Simulation summary

F2 I2 O6 Sn1 in #4
functional: r2SCAN+rVV10
hole effective mass at 2° from [10−1]: 3.0 mₑ
b-axis hole effective mass: 12 mₑ
hole effective mass at 10° from [101]: 36 mₑ

Ni1 O5 Se2 in #15
functional: r2SCAN+U+rVV10
m_h* (10° from a*): 3.0 mₑ
b-axis hole effective mass: 5.3 mₑ
effective mass of holes at 10° to the c-axis: 7.2 mₑ

Au1 Cs1 Pu1 Te3 in #11
functional: r2SCAN+rVV10
hole effective mass at 2° from the a axis: 0.85 mₑ
b-axis hole effective mass: 3.9 mₑ
hole effective mass at 2° from the normal to the ab plane: 10 mₑ

H4 K2 Pd1 in #139
functional: r²SCAN
in-plane (ab) hole effective mass: 18 mₑ
c-axis hole mass m_h,c: 4.5 mₑ

Ac1 N1 O1 Sr1 in #123
functional: r²SCAN
in-plane (ab) hole effective mass: 0.44 mₑ
c-axis hole mass m_h,c: 1.9 mₑ

Au1 In1 La2 Se5 in #36
functional: r2SCAN+rVV10
hole effective mass along the a axis: 0.76 mₑ
b-axis hole effective mass: 0.78 mₑ
c-axis hole mass m_h,c: 1.6 mₑ

Cl5 Co1 K1 Sr1 in #15
functional: r2SCAN+U+rVV10
hole effective mass at 10° from [101]: 8.8 mₑ
hole effective mass at 4° from [10−1]: 13 mₑ
b-axis hole effective mass: 18 mₑ

Ca1 La2 S4 in #122
functional: r²SCAN
in-plane (ab) hole effective mass: 0.97 mₑ
c-axis hole mass m_h,c: 1.1 mₑ

Li2 Mg1 Pu1 Se4 in #10
functional: r²SCAN
hole effective mass at 11° from [101]: 0.74 mₑ
hole effective mass at 11° from [10−1]: 1.7 mₑ
b-axis hole effective mass: 8.6 mₑ

Cd1 Li2 O4 Pb1 in #121
functional: r²SCAN
in-plane (ab) hole effective mass: 2.5 mₑ
c-axis hole mass m_h,c: 7.6 mₑ

Ag3 O7 P2 in #74
functional: r²SCAN
hole effective mass along the a axis: 0.71 mₑ
b-axis hole effective mass: 1.8 mₑ
c-axis hole mass m_h,c: 2.0 mₑ

B1 H12 Li1 N4 in #29
functional: r2SCAN+rVV10
hole effective mass along the a axis: 5.8 mₑ
c-axis hole mass m_h,c: 6.5 mₑ
b-axis hole effective mass: 13 mₑ

Ir4 O19 Sr7 in #2
functional: r²SCAN
hole effective mass at 15° from the normal to the ab plane: 14 mₑ
hole effective mass at 3° from [110]: 26 mₑ

Mo3 O16 P4 in #14
functional: r2SCAN+U
hole effective mass at 12° from [10−1]: 5.0 mₑ
b-axis hole effective mass: 6.3 mₑ
hole effective mass at 23° from [101]: 17 mₑ

Ag1 As1 S3 in #62
functional: r2SCAN+rVV10
b-axis hole effective mass: 0.47 mₑ
hole effective mass along the a axis: 2.2 mₑ
c-axis hole mass m_h,c: 3.0 mₑ

Br1 K5 O6 in #12
functional: r²SCAN
hole effective mass at 2° from [10−1]: 9.1 mₑ
hole effective mass at 5° from [101]: 9.5 mₑ
b-axis hole effective mass: 27 mₑ

Cs1 Rb1 Ru2 S4 in #8
functional: r2SCAN+rVV10
effective mass of holes at 10° to the c-axis: 3.0 mₑ
b-axis hole effective mass: 3.4 mₑ
m_h* (10° from a*): 8.8 mₑ

Cd4 Mn1 S5 in #160
functional: r2SCAN+rVV10
in-plane (ab) hole effective mass: 3.9 mₑ
c-axis hole mass m_h,c: 0.94 mₑ

Ba1 Cs1 S4 V1 in #11
functional: r2SCAN+rVV10
b-axis hole effective mass: 0.65 mₑ
hole effective mass along the a axis: 2.3 mₑ
effective hole mass along the ab-plane normal: 49 mₑ

Ca1 O3 Te1 in #4
functional: r²SCAN
m_h* (17° from a*): 4.1 mₑ
b-axis hole effective mass: 4.8 mₑ
effective mass of holes at 17° to the c-axis: 8.6 mₑ

Co1 Cu1 Mn1 O4 in #91
functional: r2SCAN+U
in-plane (ab) hole effective mass: 3.3 mₑ
c-axis hole mass m_h,c: 3.6 mₑ

C24H12Br2O6 in #2
functional: r2SCAN+rVV10
effective mass of holes at 20° to the c-axis: 2.4 mₑ
m_h* (22° from a*): 12 mₑ
hole effective mass at 14° from the b axis: 17 mₑ

LiInP2O7 in P21
functional: r²SCAN
m_h* (9° from a*): 7.0 mₑ
effective mass of holes at 9° to the c-axis: 11 mₑ
b-axis hole effective mass: 27 mₑ

Br7 Cs4 Ga1 in #5
functional: r2SCAN+rVV10
hole effective mass along the a axis: 15 mₑ
effective hole mass along the ab-plane normal: 48 mₑ

Cl1 I1 Pt1 Te1 in #11
functional: r2SCAN+rVV10
hole effective mass at 3° from [10−1]: 1.5 mₑ
hole mass transverse to that direction: 0.42 mₑ

Mg2InNbO6 in R3
functional: r²SCAN
in-plane (ab) hole effective mass: 2.1 mₑ
c-axis hole mass m_h,c: 4.1 mₑ

Cu2Fe2Ge4O13 in P21/m
functional: r2SCAN+U
hole effective mass along the a axis: 9.5 mₑ
b-axis hole effective mass: 13 mₑ

Cl2 Cs2 Np1 S2 in #139
functional: r2SCAN+rVV10
in-plane (ab) hole effective mass: 0.99 mₑ

Cl1 O8 Se2 Tb3 in #62
functional: r²SCAN
hole effective mass along the a axis: 0.88 mₑ
b-axis hole effective mass: 33 mₑ

Li1 Rb2 Se4 V1 in #70
functional: r2SCAN+rVV10
hole effective mass along the a axis: 0.97 mₑ
b-axis hole effective mass: 1.2 mₑ

Li2ZrGeS4 in P2/m
functional: r²SCAN
effective mass of holes at 2° to the c-axis: 0.20 mₑ
b-axis hole effective mass: 0.82 mₑ
m_h* (2° from a*): 1.9 mₑ

Ag1 Al1 S1 Se1 in #9
functional: r²SCAN
m_h* (13° from a*): 0.89 mₑ
b-axis hole effective mass: 1.9 mₑ
effective mass of holes at 13° to the c-axis: 2.5 mₑ